Computed values

At the DFT (PBEsol) level, Cd8 S1 Te7 [Pmmm] shows a density of 7.214 g/cm³, a mean distance to the nearest neighbour of 2.900 Å, a lattice constant a of 4.155 Å, a lattice constant b of 8.501 Å, a lattice constant c of 11.89 Å and a mean distance from the Cd site to its 6 nearest neighbours of 2.974 Å. According to DFT (PBE), O4 Si1 Sn1 [C2] has a density of 3.106 g/cm³, a mean distance to the nearest neighbour of 1.713 Å, a lattice constant a of 5.316 Å, a lattice constant b of 9.414 Å, a lattice constant c of 9.008 Å and a mean distance from the Sn site to its 4 nearest neighbours of 1.945 Å. At the r2SCAN meta-GGA level, Ba2AsTaO6 [P4/mmm] shows a density of 7.366 g/cm³, a mean distance to the nearest neighbour of 2.177 Å, a lattice constant a of 4.093 Å, a lattice constant c of 8.433 Å and a mean distance from the As site to its 6 nearest neighbours of 2.117 Å. According to DFT (PBE), NaGaO2 (sodium gallate) [P4/mmm] has a density of 5.021 g/cm³, a mean distance to the nearest neighbour of 2.067 Å, a lattice constant a of 3.159 Å, a lattice constant c of 4.133 Å and a mean distance from the Na site to its 6 nearest neighbours of 2.178 Å. In experiments on NaGaO2 (β-NaFeO2 type, Pna21), the density is 3.91 g/cm³. According to DFT (PBEsol), CaCl2-type vanadium dioxide has a density of 4.762 g/cm³, a mean distance to the nearest neighbour of 1.907 Å, a lattice constant a of 4.539 Å, a lattice constant b of 4.539 Å, a lattice constant c of 2.807 Å and a shortest distance from V to another atom of 1.907 Å. Experiment gives VO2 (monoclinic, P21/c) a density of 4.65 g/cm³ (X-ray density). At the DFT (PBE) level, CaPt5 [P6/mmm] shows a density of 15.16 g/cm³, a mean distance to the nearest neighbour of 2.766 Å, a lattice constant a of 5.385 Å, a lattice constant c of 4.428 Å and a mean distance from the Pt site to its first shell of neighbours of 2.701 Å. Measurements on it find a = 5.322, c = 4.368 Å (Cu5Ca type). At the DFT (PBEsol) level, B3 aluminum antimonide shows a density of 4.242 g/cm³, a mean distance to the nearest neighbour of 2.664 Å, a lattice constant a of 6.152 Å and a mean distance from the Al site to its 4 nearest neighbours of 2.664 Å. Experiment gives it a density of 4.22 g/cm³ (zincblende) and a = 6.14 Å (300 K). At the DFT (PBEsol) level, N1 O2 Sr1 Ta1 [Pmm2] shows a density of 8.003 g/cm³, a mean distance to the nearest neighbour of 2.123 Å, a lattice constant a of 3.998 Å, a lattice constant b of 4.051 Å, a lattice constant c of 4.031 Å and a shortest distance from Ta to another atom of 1.936 Å. At the r2SCAN meta-GGA level, Ge3 Sn1 [R3m] shows a density of 5.404 g/cm³, a mean distance to the nearest neighbour of 2.510 Å, a lattice constant a of 4.181 Å, a lattice constant c of 20.50 Å and a mean distance from the Sn site to its 4 nearest neighbours of 2.611 Å. According to DFT (PBE), Se3 Te1 Ti4 [P-6m2] has a density of 6.331 g/cm³, a mean distance to the nearest neighbour of 2.634 Å, a lattice constant a of 3.480 Å, a lattice constant c of 13.90 Å and a mean distance from the Se site to its 6 nearest neighbours of 2.617 Å. According to r2SCAN meta-GGA, C1 Cl5 Y3 [P-62m] has a density of 3.574 g/cm³, a mean distance to the nearest neighbour of 2.692 Å, a lattice constant a of 7.795 Å, a lattice constant c of 4.027 Å and a mean distance from the Cl site to its first shell of neighbours of 2.888 Å. According to DFT (PBE), Hf1 O8 V3 [P-4m2] has a density of 5.373 g/cm³, a mean distance to the nearest neighbour of 1.935 Å, a lattice constant a of 3.823 Å, a lattice constant c of 9.710 Å and a mean distance from the V site to its 6 nearest neighbours of 1.943 Å. According to DFT (PBE), Mg1 S1 Se1 Sn1 [R3m] has a density of 4.557 g/cm³, a mean distance to the nearest neighbour of 2.771 Å, a lattice constant a of 4.004 Å, a lattice constant c of 20.00 Å and a mean distance from the Sn site to its 6 nearest neighbours of 2.976 Å. At the DFT (PBEsol) level, Ga4 N3 P1 [P3m1] shows a density of 5.504 g/cm³, a mean distance to the nearest neighbour of 1.994 Å, a lattice constant a of 3.327 Å, a lattice constant c of 11.08 Å and a mean distance from the Ga site to its first shell of neighbours of 1.994 Å. According to DFT (PBE), Ba3 Mg2 Sb10 Ta3 [Amm2] has a density of 7.498 g/cm³, a mean distance to the nearest neighbour of 2.965 Å, a lattice constant a of 6.484 Å, a lattice constant b of 16.46 Å, a lattice constant c of 9.217 Å and a mean distance from the Ta site to its first shell of neighbours of 3.180 Å. At the DFT-LDA level, Cu2S (cuprous sulfide) [Pn-3m] shows a density of 4.701 g/cm³, a mean distance to the nearest neighbour of 2.090 Å, a lattice constant a of 4.826 Å and a mean distance from the S site to its 4 nearest neighbours of 2.090 Å. As measured, Cu2S (P21/c) has a density of 5.76 g/cm³ (295.55 K, 99.8% pure). According to DFT (PBE), Al2 La1 O6 Ti1 [R32] has a density of 5.353 g/cm³, a mean distance to the nearest neighbour of 1.968 Å, a lattice constant a of 5.260 Å, a lattice constant c of 13.08 Å and a mean distance from the Ti site to its 3 nearest neighbours of 2.045 Å. At the r2SCAN meta-GGA level, C3 Ta2 V1 [P-3m1] shows a density of 11.87 g/cm³, a mean distance to the nearest neighbour of 2.173 Å, a lattice constant a of 3.107 Å, a lattice constant c of 7.512 Å and a mean distance from the V site to its 6 nearest neighbours of 2.141 Å. According to DFT (PBEsol), Ba3 Lu2 S6 [I4/mmm] has a density of 5.062 g/cm³, a mean distance to the nearest neighbour of 2.675 Å, a lattice constant a of 5.025 Å, a lattice constant c of 24.79 Å and a mean distance from the Lu site to its 5 nearest neighbours of 2.544 Å. According to DFT (PBE), Se (selenium) [Pmc21] (at 4.5 GPa) has a density of 6.102 g/cm³, a mean distance to the nearest neighbour of 2.628 Å and a shortest distance from Se to another atom of 2.628 Å. When Se (metallic, P3121) at ambient pressure is measured, the density is 4.79 g/cm³ (298 K). At the r2SCAN meta-GGA level, Si8 Ta1 W3 [Immm] shows a density of 9.684 g/cm³, a mean distance to the nearest neighbour of 2.621 Å, a lattice constant a of 4.560 Å, a lattice constant b of 7.887 Å, a lattice constant c of 9.127 Å and a mean distance from the Ta site to its 10 nearest neighbours of 2.636 Å. At the DFT (PBEsol) level, Al1 In2 P3 [P3m1] shows a density of 4.096 g/cm³, a mean distance to the nearest neighbour of 2.458 Å, a lattice constant a of 4.047 Å, a lattice constant c of 19.99 Å and a mean distance from the P site to its 4 nearest neighbours of 2.486 Å. According to DFT (PBEsol), PtAl3 [Cmmm] has a density of 7.629 g/cm³, a mean distance to the nearest neighbour of 2.651 Å, a lattice constant a of 5.302 Å, a lattice constant b of 7.684 Å, a lattice constant c of 2.949 Å and a mean distance from the Pt site to its 12 nearest neighbours of 2.774 Å. According to DFT (PBE), B4 C3 [R-3m] has a density of 2.964 g/cm³, a mean distance to the nearest neighbour of 1.616 Å, a lattice constant a of 2.710 Å, a lattice constant c of 20.94 Å and a mean distance from the B site to its first shell of neighbours of 1.659 Å. According to rev-vdW-DF2, Ge2 Sc2 Te5 [P-3m1] (P-3m1 order with 43% unlike pairs) has a density of 5.612 g/cm³, a mean distance to the nearest neighbour of 2.876 Å, a lattice constant a of 4.119 Å and a lattice constant c of 35.17 Å. According to DFT (PBE), HfSnTiN3 [P3m1] has a density of 7.865 g/cm³, a mean distance to the nearest neighbour of 2.205 Å, a lattice constant a of 3.166 Å, a lattice constant c of 9.412 Å and a mean distance from the Sn site to its 6 nearest neighbours of 2.962 Å. At the r2SCAN meta-GGA level, CaSeO4 (calcium selenate) [Cmcm] shows a density of 3.635 g/cm³, a mean distance to the nearest neighbour of 1.759 Å, a lattice constant a of 7.232 Å, a lattice constant b of 6.425 Å, a lattice constant c of 7.197 Å and a mean distance from the Se site to its 4 nearest neighbours of 1.643 Å. In experiments on CaSeO4 (tetragonal, I41/a), the density is 3.93 g/cm³. At the DFT (PBEsol) level, Cd1 Mg2 O4 Zn1 [C2] shows a density of 5.787 g/cm³, a mean distance to the nearest neighbour of 2.106 Å, a lattice constant a of 5.347 Å, a lattice constant b of 9.264 Å, a lattice constant c of 10.25 Å and a β of the conventional cell of 100.2 °. At the DFT-LDA level, Ge2 O6 Si1 Zr1 [P4/mmm] shows a density of 5.253 g/cm³, a mean distance to the nearest neighbour of 1.983 Å, a lattice constant a of 3.920 Å, a lattice constant c of 7.418 Å and a mean distance from the Si site to its 6 nearest neighbours of 1.854 Å. At the r2SCAN meta-GGA level, Nb1 Re3 [Cmmm] shows a density of 17.50 g/cm³, a mean distance to the nearest neighbour of 2.689 Å, a lattice constant a of 3.136 Å, a lattice constant b of 4.432 Å, a lattice constant c of 8.898 Å and a mean distance from the Re site to its first shell of neighbours of 2.854 Å. At the DFT (PBEsol) level, NaTaS3 [R3c] shows a density of 4.805 g/cm³, a mean distance to the nearest neighbour of 2.407 Å, a lattice constant a of 6.629 Å, a lattice constant c of 16.35 Å and a mean distance from the S site to its 2 nearest neighbours of 2.434 Å. At the PBE+D3(BJ) level, Au1 F2 H2 Y1 [R3m] shows a density of 5.860 g/cm³, a mean distance to the nearest neighbour of 2.066 Å, a lattice constant a of 3.547 Å, a lattice constant c of 25.43 Å and a mean distance from the Y site to its 7 nearest neighbours of 2.146 Å.